{"formula": "FeBi2O6", "sg": "No. 136", "xc": "DFT-PBEsol", "mean density of states in a window of roughly ±0.4 eV centred on EF [states/eV per atom]": 0.393, "spin polarisation in the vicinity of the Fermi level [%]": -10.69, "maximum local spin moment [μB]": 1.723}
{"formula": "Ba2CuO3", "sg": "No. 71", "xc": "optB88-vdW+U", "remark": "doubtful: a missing or small moment may come from starting with too little spin, or none", "mean density of states in a window of roughly ±0.4 eV centred on EF [states/eV per atom]": 0.131}
{"formula": "MnNi6Zn", "sg": "P4/mmm", "case": "Cu substituting for Zn, 1 in 4", "xc": "DFT-PBEsol", "mean density of states in a window of roughly ±0.4 eV centred on EF [states/eV per atom]": 1.226, "spin polarisation in the vicinity of the Fermi level [%]": -6.87, "net spin magnetic moment per cell [μB]": 22.22, "maximum local spin moment [μB]": 2.969}
{"formula": "MnAgAl2", "sg": "P4/mmm", "case": "Re substituting for Mn, 1 in 8", "xc": "DFT (r2SCAN)", "mean density of states in a window of roughly ±0.4 eV centred on EF [states/eV per atom]": 0.344, "spin polarisation in the vicinity of the Fermi level [%]": -0.85, "net spin magnetic moment per cell [μB]": 20.38, "maximum local spin moment [μB]": 3.110}
{"formula": "Ba3GaO5", "sg": "No. 140", "xc": "optB88-vdW", "mean density of states in a window of roughly ±0.4 eV centred on EF [states/eV per atom]": 1.081}
{"formula": "LiBa5Nb4O15", "sg": "No. 166", "case": "neutral Nb vacancy (6-fold site), 25-atom cell", "xc": "DFT (r2SCAN)", "mean density of states in a window of roughly ±0.4 eV centred on EF [states/eV per atom]": 0.948}
{"formula": "La2Pd4Al3Si", "sg": "P-4m2", "xc": "HISS", "mean density of states in a window of roughly ±0.4 eV centred on EF [states/eV per atom]": 0.471}
{"formula": "Y3InO", "sg": "No. 194", "xc": "DFT (r2SCAN)", "mean density of states in a window of roughly ±0.4 eV centred on EF [states/eV per atom]": 0.806}
{"formula": "NbMo3WAl", "sg": "No. 8", "xc": "DFT (LDA)", "mean density of states in a window of roughly ±0.4 eV centred on EF [states/eV per atom]": 0.728}
{"formula": "SiC", "sg": "No. 44", "case": "neutral C vacancy (site 2 of 3), 30-atom cell", "xc": "GFN1-xTB (tight binding)", "mean density of states in a window of roughly ±0.4 eV centred on EF [states/eV per atom]": 0.148}
{"formula": "Hf3Co7Ni2", "sg": "No. 12", "xc": "DFT (r2SCAN)", "mean density of states in a window of roughly ±0.4 eV centred on EF [states/eV per atom]": 0.804, "spin polarisation in the vicinity of the Fermi level [%]": -40.85, "maximum local spin moment [μB]": 1.539}
{"formula": "Ti3Co4Cu", "sg": "No. 166", "case": "neutral Cu antisite on the Ti site (8-fold site), 32-atom cell", "xc": "DFT (LDA)", "mean density of states in a window of roughly ±0.4 eV centred on EF [states/eV per atom]": 0.678}
{"formula": "FeCo2Ga", "sg": "No. 225", "xc": "r2SCAN+rVV10", "mean density of states in a window of roughly ±0.4 eV centred on EF [states/eV per atom]": 0.465, "spin polarisation in the vicinity of the Fermi level [%]": -14.36, "maximum local spin moment [μB]": 2.913}
{"formula": "CoCuIn", "sg": "Cmcm", "case": "Sn substituting for In, 1 in 8", "xc": "DFT-PBEsol", "mean density of states in a window of roughly ±0.4 eV centred on EF [states/eV per atom]": 0.741, "net spin magnetic moment per cell [μB]": 0.082, "maximum local spin moment [μB]": 1.260}
{"formula": "Bi5S7", "sg": "No. 12", "case": "neutral Bi vacancy (site 1 of 3), 36-atom cell", "xc": "DFT-PBEsol", "mean density of states in a window of roughly ±0.4 eV centred on EF [states/eV per atom]": 0.030}
{"formula": "Ba2Au4Ga3Sb", "sg": "P-4m2", "case": "Ge substituting for Sb, 1 in 4", "xc": "r2SCAN+SOC", "mean density of states in a window of roughly ±0.4 eV centred on EF [states/eV per atom]": 0.448}
{"formula": "V11Ru", "sg": "No. 12", "case": "Mn-for-vanadium substitution (site 1 of 5), 1 in 22", "xc": "DFT-PBEsol", "mean density of states in a window of roughly ±0.4 eV centred on EF [states/eV per atom]": 1.219}
{"formula": "Mg4Ag3Ga", "sg": "P4/mmm", "case": "Sn substituting for Mg (8-fold site), 1 in 16", "xc": "hybrid DFT (HSE06)", "remark": "doubtful", "mean density of states in a window of roughly ±0.4 eV centred on EF [states/eV per atom]": 0.286}
{"formula": "NbW3Se6Te2", "sg": "No. 6", "case": "neutral Li at an interstitial site, 24-atom cell", "xc": "hybrid DFT (HSE06)", "remark": "doubtful: the cells may differ in a second way, such as a distortion that only some of them made, so their differences needn't come from the stated change", "mean density of states in a window of roughly ±0.4 eV centred on EF [states/eV per atom]": 0.158}
{"formula": "C15 ScAl2", "case": "neutral Sc vacancy, 24-atom cell", "xc": "DFT (r2SCAN)", "mean density of states in a window of roughly ±0.4 eV centred on EF [states/eV per atom]": 0.459}
{"formula": "Sr2Ca4La", "sg": "P3m1", "case": "neutral Sr-on-La antisite, 28-atom cell", "xc": "PBEsol+SOC", "mean density of states in a window of roughly ±0.4 eV centred on EF [states/eV per atom]": 1.439}
{"formula": "La2Al4SnSi3", "sg": "No. 38", "xc": "DFT (r2SCAN)", "mean density of states in a window of roughly ±0.4 eV centred on EF [states/eV per atom]": 0.489, "highest Gamma-point phonon wavenumber of the calculated cell [cm⁻¹]": 355.4, "mixing energy relative to LaAl2Si2 and LaAl2Sn2 in the I4/mmm structure [meV per atom]": 18.60}
{"formula": "Mg2RhAu", "sg": "No. 225", "case": "neutral Au vacancy, 32-atom cell", "xc": "HISS", "mean density of states in a window of roughly ±0.4 eV centred on EF [states/eV per atom]": 0.289}
{"formula": "TaNb7P8", "sg": "No. 35", "case": "O-for-P substitution (site 3 of 5), 12.5% O", "xc": "AM05", "mean density of states in a window of roughly ±0.4 eV centred on EF [states/eV per atom]": 0.355}